Computed values

| Compound | Symmetry | Theory | Result |
|---|---|---|---|
| rhombohedral Na2GeTeO6 | R3 | r2SCAN | net magnetization 0.00 μB/atom |
| cubic Rh8Cd5Sn3 | Pm-3m | r2SCAN | theoretical density 11.11 g/cm³; energy above the convex hull of competing phases -44 meV/atom; E_coh per atom 4.03 eV/atom; density of states at the Fermi energy 0.20 per eV per atom |
| tetragonal Ba2LaTaO6 | I4/m | DD-r2SCANH with spin-orbit coupling | theoretical bandgap energy 6.02 eV |
| monoclinic BeSiBN3 | Cc | r2SCAN | net magnetization 0.00 μB/atom |